crystal & space group & system & method & remark & energy of substitution [eV] \\
\hline
Ni5GeSi & P4/mmm & Sn substituting for Ge, 1 in 4 & GGA-PBEsol & - & 0.48 \\
β-SrSi2 & I4_1/amd & zirconium substituting for strontium, on 1 of 10 sublattice sites & HSE & - & 0.57 \\
stannite Cu2ZnGeSe4 & I-42m & indium substituting for copper, on 1 of 10 sublattice sites & r²SCAN-L & doubtful: it includes the strain energy of another functional's geometry & 0.61 \\
cinnabar-type CdTe & - & bismuth substituting for tellurium, on 1 of 12 sublattice sites & r²SCAN & - & 1.84 \\
RbScTe2 & R3m & selenium substituting for tellurium (site 2 of 2), on 1 of 14 sublattice sites & vdW-DF-cx & doubtful: it includes the strain energy of another functional's geometry & -0.62 \\
Cd3SnSe4 & I-42m & indium substituting for tin, on 1 of 4 sublattice sites & PET-OMat-S (machine-learned potential) & - & -0.40 \\
τ-Co23B6 & - & antimony substituting for cobalt (next to 3 B), on 1 of 23 sublattice sites & r²SCAN & - & 2.63 \\
Ca2IrRh3 & R-3m & manganese substituting for iridium, on 1 of 4 sublattice sites & r²SCAN & - & -0.21 \\
r-BN & R3m & O substituting for N, 1 in 32 & rVV10 & - & 1.38 \\
monoclinic ZnWO4 & - & arsenic substituting for tungsten, on 1 of 4 sublattice sites & AM05 & doubtful: it includes the strain energy of another functional's geometry & 6.64 \\
YPd9In2 & P4/mmm & silver substituting for palladium (site 4 of 4), on 1 of 18 sublattice sites & HSE & doubtful: it includes the strain energy of another functional's geometry & 0.28 \\
Zn7Se2Te5 & Cm & bromine substituting for tellurium (site 5 of 5), on 1 of 15 sublattice sites & GGA-PBEsol & - & 0.77 \\
ZrVI6 & P-31m & Te substituting for I, 1 in 18 & PET-OMat-S+D3(BJ) (machine-learned potential) & not the ground state & 1.34 \\
MnCO3 & P2/c & Ge substituting for C, 1 in 6 & HSE & not the ground state; doubtful: the cell isn't fully relaxed & 1.17 \\
Mg6ZnAl & P-6m2 & tin substituting for aluminum, on 1 of 6 sublattice sites & r²SCAN & - & -0.34 \\
Hf3Te2 & I4/mmm & Re substituting for Hf (10-fold site), 1 in 15 & MACE-MPA-0 (machine-learned potential) & doubtful: it includes the strain energy of another functional's geometry & 0.62 \\
Sr2Cu3O5 & Cmmm & S substituting for O (site 2 of 3), 1 in 20 & HSE & - & 1.95 \\
CoPtGe2 & P21/m & Au substituting for Co, 1 in 8 & GGA-PBEsol & - & 1.17 \\
Rh3NiAl4 & P4/mmm & iridium substituting for rhodium (14-fold site), on 1 of 12 sublattice sites & LDA & doubtful: it includes the strain energy of another functional's geometry & 0.24 \\
Hf2V3Fe & R-3m & zirconium substituting for hafnium, on 1 of 8 sublattice sites & SOGGA & - & 0.14 \\
Cs3RbS2 & P-4m2 & selenium substituting for sulfur, on 1 of 16 sublattice sites & r²SCAN & - & -0.10 \\
β1-Cu3Al & Fm-3m & ruthenium substituting for aluminum, on 1 of 8 sublattice sites & r²SCAN+SOC & - & 2.01 \\
Pt2Au2Cu3 & P-1 & zinc substituting for gold, on 1 of 8 sublattice sites & LDA & doubtful: it includes the strain energy of another functional's geometry & -1.00 \\
Sc5Ru4Ga & P4/mmm & zinc substituting for gallium, on 1 of 4 sublattice sites & r²SCAN & doubtful & 0.48 \\